missing O atom at the (010) 180° domain wall of ferroelectric orthorhombic HfO2 (space group Pca2₁), with the tetragonal pattern kept and the polar layers in register, at -2% biaxial strain across the polar axis, charge 0, defect at (0.25, 0.75, 0.25) of the non-polar parent's cell, 3-fold O site, one defect per 52 Å² of wall, wall moving with oxygen staying in its cation tetrahedron / PBEsol on r2SCAN+rVV10 geometries (remark: not checked against measurements) / activation energy of the single wall step that crosses the defect, taken in the easier direction 0.066 eV / barrier to the wall stepping through the defect in the less favorable direction 0.066 eV / ΔE_barrier for the DW to pass the defect, overall, easier direction 0.195 eV / highest overall energy barrier for domain-wall motion past the defect in the harder direction 0.195 eV / energy barrier for moving the defect-free domain wall over the same wall area 0.131 eV
cerium substituted on the hafnium site at the 180° domain wall on (100) in ferroelectric Pca2_1 HfO2, tetragonal mode flipped across the wall, polar layers aligned, charge state 0, fractional position (0, 0, 0) in the non-polar parent cell, 1 defect per 51 Å² of wall, O passing through the cation plane as the wall moves / r2SCAN on r2SCAN+rVV10 geometries (remark: not checked against measurements) / activation energy of the single wall step that crosses the defect, taken in the easier direction 0.009 eV / barrier to the wall stepping through the defect in the less favorable direction 0.274 eV / ΔE_barrier for the DW to pass the defect, overall, easier direction 0.380 eV / highest overall energy barrier for domain-wall motion past the defect in the harder direction 0.427 eV / energy barrier for moving the defect-free domain wall over the same wall area 0.090 eV
aluminum substituted on the hafnium site at the 180° domain wall on (010) in ferroelectric Pca2_1 HfO2, tetragonal pattern kept, polar layers in register, +1% biaxial strain across the polar axis, charge -1, defect at (0, 0, 0) of the non-polar parent cell, one defect per 53 Å² of wall, wall moving with O staying in its cation tetrahedron / r2SCAN+rVV10 (remark: not checked against measurements; uncorrected for its images' field, which can attract the wall) / activation energy of the single wall step that crosses the defect, taken in the easier direction 0.100 eV / barrier to the wall stepping through the defect in the less favorable direction 0.329 eV / ΔE_barrier for the DW to pass the defect, overall, easier direction 0.798 eV / highest overall energy barrier for domain-wall motion past the defect in the harder direction 0.798 eV